pristine hexagonal La2O3(0001), surface O atom (bonded to 3 La, and to C of the adsorbate; 0.4 Å above the adsorbate-free surface's top heavy atom) beside intact adsorbed acetylacetone (enol), coverage 0.83 per nm² by r2SCAN on r2SCAN+rVV10 geometries (remark: at best metastable, as a reacted form is lower) -> Bader charge of O (ground state) -1.28 e
OH-terminated m-HfO2(-111) (terminal OH: 2.3 nm⁻², bridging OH: 2.3 nm⁻²), surface O atom (bonded to H and Hf, and to W of the adsorbate; accepting an H bond from O, donating an H bond to O; 0.2 Å above the adsorbate-free surface's top heavy atom) beside reacted W(NtBu)2(NMe2)2 (turned into C12H31N4OW (with OH from the slab, on Hf and O)), coverage 0.57 per nm² by r2SCAN on r2SCAN+rVV10 geometries (remark: other products may be lower) -> Bader charge of O (ground state) -1.32 e, Bader charge of O (with the core hole, counting its charge) -0.91 e
bare monoclinic-phase ZrO2 (-111) substrate, surface O atom (bonded to 2 Zr, and to W of the adsorbate; 0.1 Å below the adsorbate-free surface's top heavy atom) beside the adsorbed product of the step WF5* → WF4* + F* (earlier: WF6 dissociates at its bond to F), coverage 0.75 per nm² by r2SCAN on r2SCAN+rVV10 geometries (remark: the product may have lower forms) -> Bader charge of O (ground state) -1.25 e, Bader charge of O (with the core hole, counting its charge) -0.78 e
HfZrO4 [Pc], N on O's site next to W on Hf's site, polar orthorhombic phase, Hf and Zr in alternate (001) planes, charge +3, on the O site with 2 Hf at 2.04 to 2.13 Å and 1 Zr at 2.17 Å, atom: O with 1 N at 1.47 Å, 1 Hf at 2.20 Å, 1 W at 2.22 Å and 1 Zr at 2.41 Å, 1.5 Å from the defect by r2SCAN meta-GGA -> Bader charge of O (ground state) -0.88 e, change in the Bader charge of O (from the perfect crystal) 0.44 e
wurtzite ZnO [P63mc], Ag on Zn's site next to a vacancy of Zn, charge -1 by r2SCAN meta-GGA -> Bader charge of O (one atom 1.8 Å from the defect's centre) -1.04 e, Bader charge of O (mean over 2 atoms 2.3 Å from the defect's centre) -1.21 e, Bader charge of O (one atom 2.5 Å from the defect's centre) -1.14 e, Bader charge of Zn (mean over 2 atoms 2.8 Å from the defect's centre) 1.26 e, Bader charge of O (one atom 3.3 Å from the defect's centre, the lower in value of 2 sorts there) -1.24 e, Bader charge of O (mean over 2 atoms 3.3 Å from the defect's centre, the higher in value of 2 sorts there) -1.18 e
(101) surface of α-cristobalite SiO2 with a single-silanol density of 4.9 nm⁻², surface O atom (bonded to H and Si, and to Mg of the adsorbate; 0.5 Å below the adsorbate-free surface's top heavy atom) beside the adsorbed product of the step O-Mg(EtCp)* + O3 → O-Mg(EtCpO3)* (earlier: Mg(EtCp)2 binds at O-H and loses EtCp as EtCpH), coverage 0.61 per nm² by r2SCAN on r2SCAN+rVV10 geometries (remark: the product may have lower forms) -> Bader charge of O (ground state) -1.53 e, Bader charge of O (with the core hole, counting its charge) -0.89 e
cuprous oxide [Pn-3m], chlorine–chlorine defect pair (Cl_O–Cl_O), charge 0, atom: O with 4 Cu at 1.81 to 2.03 Å, 2.0 Å from the defect by r2SCAN meta-GGA -> Bader charge of O (ground state) -1.10 e, change in the Bader charge of O (from the perfect crystal) 0.00 e
hydroxylated anatase TiO2(001), with 4.7 terminal OH per nm², surface O atom (bonded to 2 Ti, and to Hf of the adsorbate; 1.1 Å below the adsorbate-free surface's top heavy atom) beside intact adsorbed Hf(OMe)4, coverage 0.78 per nm² by r2SCAN on r2SCAN+rVV10 geometries (remark: the real surface's full reconstruction is left out) -> Bader charge of O (ground state) -1.21 e, Bader charge of O (with the core hole, counting its charge) -0.76 e
alpha-alumina [R-3c], germanium–calcium defect pair (Ge_Al–Ca_Al), charge 0 by r2SCAN meta-GGA -> Bader charge of O (mean over 3 atoms 1.6 Å from the defect's centre) -1.53 e, Bader charge of O (mean over 3 atoms 2.8 Å from the defect's centre) -1.63 e, Bader charge of Al (mean over 2 atoms 2.9 Å from the defect's centre) 2.52 e, Bader charge of O (mean over 3 atoms 2.9 Å from the defect's centre) -1.55 e, Bader charge of Al (mean over 3 atoms 3.0 Å from the defect's centre) 2.52 e, Bader charge of O (mean over 2 atoms 4.6 Å from the defect's centre) -1.68 e
O(2×2)/Ru(0001) surface with hcp-site O at 1/4 ML coverage, surface O atom (bonded to 2 Ru, and to Mo of the adsorbate; 0.5 Å above the adsorbate-free surface's top heavy atom) beside intact adsorbed Mo(C6H6)2, coverage 0.99 per nm² by r2SCAN on r2SCAN+rVV10 geometries (remark: partly dissociated, with a bond stretched by over 18%; at best metastable, as a reacted form is lower; a bond of the surface opens) -> Bader charge of O (ground state) -0.97 e, Bader charge of O (with the core hole, counting its charge) -0.71 e
clean 4H-SiC(11-20) surface, O atom (in C2H3O2; bonded to C, and to Si of the surface; one of 2 alike) of reacted acetic acid (split into C2H3O2 (on C and Si) and H (on C)), coverage 0.93 per nm² by r2SCAN on r2SCAN+rVV10 geometries (remark: other products may be lower) -> Bader charge of O (ground state) -1.37 e, Bader charge of O (with the core hole, counting its charge) -0.80 e, adsorbate's gain of Bader electrons with the core hole (which overstates the charge transfer) 0.36, range of the initial-state O 1s shifts over the like atoms (highest less lowest) 0.06 eV
bixbyite In2O3 [Ia-3], Al on In's site next to Mo on In's site, charge +3, on the In site with 6 O at 2.18 Å and the In site with 6 O at 2.13 to 2.23 Å by r2SCAN meta-GGA -> Bader charge of O (one atom 1.0 Å from the defect's centre) -1.11 e, Bader charge of O (one atom 2.3 Å from the defect's centre) -1.37 e, Bader charge of O (one atom 2.4 Å from the defect's centre) -1.13 e, Bader charge of O (one atom 2.5 Å from the defect's centre, the lower in value of 2 sorts there) -1.38 e, Bader charge of O (one atom 2.5 Å from the defect's centre, the higher in value of 2 sorts there) -1.14 e, Bader charge of O (one atom 2.7 Å from the defect's centre) -1.38 e